Simulation summary

| Compound | Symmetry | Theory | Result |
|---|---|---|---|
| Ru3GaAl2 | #65 | DFT (r2SCAN) | bulk modulus K 224 GPa |
| La5Ni6Ga11 | Cmmm | DFT (r2SCAN) | ρλ along the worst axis 73.4 ×10⁻¹⁶ Ω m² |
| CeZn3 | Pnma | DFT (r2SCAN) | magnetization M 0.0 μB/atom |
| ZnBeTe2 | #160 | r2SCAN+rVV10 | conduction-band density-of-states effective mass 0.95 m_e; effective DOS N_c (T = 300 K) 2.3e+19 per cm³; energy of the next conduction band above the lowest one 0.21 eV; hole mass 0.42 m_e; hole DOS mass m_dh 1.0 m_e; N_V (300 K) 2.7e+19 per cm³ |